First-principles data

| Crystal | Space group | Case | Functional | Remark | Result |
|---|---|---|---|---|---|
| ZrO2, tetragonal, S.G. P42/nmc, 12.5% of cation sites occupied by Ti | - | polar-phase (111) in-plane lattice, ε_∥ = -2%, this phase in its lowest-energy epitaxial orientation, single quasirandom Zr28Ti4O64 supercell | DFT (LDA) | the same calculation in r2SCAN+rVV10 missed its lab check; the tetragonal cell is distorted, and is tetragonal only on average | energy relative to the polar orthorhombic Pca2_1 film -20.0 meV per formula unit |
| first transition state in the aqueous cleavage of the Si-B bond of SiF3-BH3⁻ (a cluster model of boron-doped silicon) by F⁻ | - | 3 further explicit waters, etchant at 1 mol/L, associative path; at this point: Si-O forms and H transfer | ωB97M-V/SMD//B3LYP-D4 | continuum solvation is poor at so high a charge | Wiberg bond index of the Si–B bond to the leaving group 0.97; IAO charge on the central Si atom 1.69 e; IAO partial charge of the leaving boron atom -0.83 e; Wiberg bond index of the forming Si–O bond 0.35 |
| monoclinic ZrO2 | - | Ti-vacancy pair (TiZr–VO), charge -1, spin 1/2, on the O site with 3 Zr at a mean 2.09 Å, about C1 symmetry, nucleus: O with 3 Zr at 2.11 to 2.22 Å and 1 Ti at 2.22 Å, 2.22 Å from the atom with the most spin | DD-PBE0 on HSE06 geometries | - | ¹⁷O Fermi contact term -0.53 MHz; ¹⁷O anisotropic HFCC A_aniso (A∥ = A_iso + 2A_aniso) -2.28 MHz; ¹⁷O quadrupolar coupling constant C_Q -0.64 MHz; site spin magnetisation (Voronoi-cell integration) 0.020 electrons |
| Ge(111), with one H on each top Ge atom | - | etch step (*Ge)GeH(OH)2 + HF(g) → *GeH + GeHF(OH)2(g) (HF breaking the last Ge-Ge back bond), 1.25 nm² cell | r2SCAN+rVV10 | - | ZPE(TS) − ZPE(adsorbed reactant) -0.15 eV; ZPE correction to the transition-state energy relative to the separated reactants -0.05 eV; zero-point contribution to the adsorption energy of the reactant 0.1 eV; ZPE correction to the reaction energy (separated reactants → separated products) -0.01 eV |
| gaseous Ru(EtCp)(dmpd) | - | name: (2,4-dimethylpentadienyl)(ethylcyclopentadienyl)ruthenium (DER) | binary-encounter-Bethe (BEB) theory on G0W0 levels//ωB97X-D3(BJ) | not checked against measurements | total electron-impact ionization cross section at 50 eV 43.6 Å²; total electron-impact ionization cross section at 70 eV 45.4 Å²; total electron-impact ionization cross section at 100 eV 43.8 Å²; total electron-impact ionization cross section at 200 eV 34.3 Å²; total electron-impact ionization cross section at 500 eV 20.0 Å²; total electron-impact ionization cross section at 1000 eV 12.1 Å² |
| free sheet of graphene | - | one impact of a neutral 5 eV Cl atom, incident along the normal, aimed at a point 0.1 Å from the highest C atom, on a line that passes 0.10 Å from C at the top and 1.36 Å from C at the top, slab at 0 K | r2SCAN molecular dynamics | not checked against measurements; an atom too slow to escape was removed all the same; one trajectory, not a mean | substrate broken-bond count (final state) 0.00 |
| iridium oxide IrO2 | P4_2/mnm, tetragonal | Zr diffusion via vacancies, occupying the Ir lattice site, associated with a missing Ir atom | RPBE on r2SCAN geometries | the same calculation in r2SCAN missed its lab check; a structure wasn't relaxed in its final electronic state | activation energy for diffusion with a frozen-in vacancy concentration 4.05 eV |
| shorted capacitor of tetragonal (P42/nmc) ZrO2 (100) between RuAl(110) electrodes | - | 8 cation planes thick, clamped to the polar phase's lattice, pseudocubic indices, fourfold axis in the plane along the polar phase's long axis, CsCl-type RuAl strained to fit the film, abrupt single-domain model | LDA on r2SCAN+rVV10 geometries | not checked against measurements | out-of-plane E-field magnitude inside the film 0.0 MV/cm |